| Formula | System | Functional | Remark | Electric quadrupole coupling constant C_Q of the O-17 nucleus [MHz] | EFG asymmetry parameter η |
|---|---|---|---|---|---|
| amorphous InGaZnO4 of low density (5.24 g/cm³) | O atom (bonded to 2 In and 2 Zn; 3.13 Å from the defect) at interstitial H (charge -1; as H on metal; nearest metals In at 1.8 Å, In at 2.8 Å, Ga at 3.0 Å, Zn at 3.2 Å and In at 3.3 Å) | DFT-r2SCAN | such values missed their lab check; a learned potential made the glass; usually not the lowest form at this charge; includes a lasting rearrangement of the glass | 5.67 | 0.23 |